DFT results

Formula & Symmetry & Functional & G [GPa] & E-modulus [GPa] \\
\hline
CaPd4Al & I4/mmm & DFT (r2SCAN) & 46 & 123 \\
hexagonal copper metasilicate & P6$_{3}$/m & r2SCAN+U+rVV10 & 24 & 61 \\
ZnMoN2 & P63mc & DFT (r2SCAN) & 125 & 323 \\
CsRbBa2Hf2Ta2O12 & Pmma & DFT (r2SCAN) & 52 & 132 \\